DFT results

r2SCAN+rVV10 run on hexagonal ordered Ga0.5Al0.5Se (P-6m2) finished: net spin moment = 0.0 μ_B/atom
r2SCAN+rVV10 run on monoclinic Li1 Lu2 Te3 (C2/m) finished: net spin moment = 0.0 μ_B/atom
r2SCAN+U+rVV10 run on orthorhombic rhodium bromide (Pnma) finished: net spin moment = 0.0 μ_B/atom
HSE06+D3 run on rhombohedral Al1 Cd1 Sb1 Se1 (R3m) finished: net spin moment = 0.0 μ_B/atom
r2SCAN+U run on monoclinic Cr1 Li3 O6 V2 (C2/m) finished: net spin moment = 0.0 μ_B/atom
r²SCAN run on MoNi3 (Pmmn) finished: net spin moment = 0.0 μ_B/atom
r²SCAN run on hexagonal Dy1 Ni6 Si4 (P-6m2) (remark: 4f moments left out) finished: net spin moment = 0.0 μ_B/atom
r²SCAN run on orthorhombic C2 S1 Sc4 (Cmcm) finished: net spin moment = 0.0 μ_B/atom
r2SCAN+U run on triclinic Au1 O4 Ta1 (P-1) finished: net spin moment = 0.0 μ_B/atom
r²SCAN run on cubic Ge1 In4 Se4 (Pa-3) finished: net spin moment = 0.0 μ_B/atom
r²SCAN run on orthorhombic Pt1 Sn1 Y1 (Pnma) finished: net spin moment = 0.0 μ_B/atom
r²SCAN run on CsCl-type iron rhodium finished: net spin moment = 2.2 μ_B/atom [lab value: saturation moment per atom = 1.85 μB (CsCl-type, polycrystal, 52.0 at.% Rh; high-temperature ferromagnetic phase, extrapolated to 0 K, magnetization)]
r2SCAN+rVV10 run on monoclinic Ni1 Y2 Zn1 (P21/m) finished: net spin moment = 0.0 μ_B/atom
r²SCAN run on SrRh2 (Fd-3m) finished: net spin moment = 0.2 μ_B/atom
r2SCAN+D4 run on BiO(IO3) (Pca21) finished: net spin moment = 0.0 μ_B/atom
r²SCAN run on orthorhombic Ca1 Ho2 N4 Zr1 (Fmm2) (remark: 4f moments left out) finished: net spin moment = 0.0 μ_B/atom
r²SCAN run on tetragonal Ir4 Sc5 Si10 (P4/mbm) finished: net spin moment = 0.0 μ_B/atom
r²SCAN run on tetragonal Cu2 Hg1 Tm2 (P4/mbm) (remark: 4f moments left out) finished: net spin moment = 0.0 μ_B/atom
GGA-PBEsol run on B20 nickel monosilicide (P213) finished: net spin moment = 0.0 μ_B/atom
r²SCAN run on rhombohedral Ge1 Lu2 Te1 (R-3m) finished: net spin moment = 0.0 μ_B/atom
r²SCAN run on cubic Cs1 Pd4 Sb12 (Im-3) finished: net spin moment = 0.0 μ_B/atom
r2SCAN+rVV10 run on tetragonal P2 Rh5 Sc2 (P4/mmm) finished: net spin moment = 0.0 μ_B/atom
r²SCAN run on orthorhombic Co5 Sc6 (Immm) finished: net spin moment = 0.0 μ_B/atom
r²SCAN run on orthorhombic Cu3 La2 Pt1 (Imm2) finished: net spin moment = 0.0 μ_B/atom